First-principles data

crystal	symmetry	theory	result
Rb2CeU2Se6	C2/m	r²SCAN+rVV10 shifted to the HSE06 gap	n_b(589 nm) 1.88; 589 nm refractive index along an indicatrix axis inclined at 4° to a 2.11; refractive index n for 589 nm light polarised almost normal to the a–b plane 2.20
BaAg₃Te₃	P6₃/m, no. 176	r²SCAN+rVV10	principal EFG component V_zz at the Ag site -2.34 ×10²¹ V/m²; silver electric field gradient (EFG) asymmetry parameter 0.90; principal EFG component V_zz at the Ba site -2.78 ×10²¹ V/m²; barium electric field gradient (EFG) asymmetry parameter 0.00; magnitude of C_Q(Ba) 15.8 MHz; maximum barium nuclear quadrupole resonance (NQR) frequency 7.92 MHz
KTlSiTe₂S	C2/m, no. 12	HSE06	calculated band-gap energy 2.10 eV
La4Rh2Zn5	P2/m	r²SCAN	mean atoms-in-molecules (AIM) basin volume for La 23.7 Å3; mean atoms-in-molecules (AIM) basin volume for Rh 23.2 Å3; mean atoms-in-molecules (AIM) basin volume for Zn 23.5 Å3